Computed values

crystal, symmetry, functional, reflectivity for light of wavelength 450 nm [%], reflectivity for light of wavelength 550 nm [%], reflectivity for light of wavelength 633 nm [%], reflectivity for light of wavelength 650 nm [%]
Sc3Pd2PtIn3, P-62m, DFT-r2SCAN, 46, 55, 61, 60
monoclinic Y6As2P3Se, #12, DFT-r2SCAN, 34, 33, 33, 33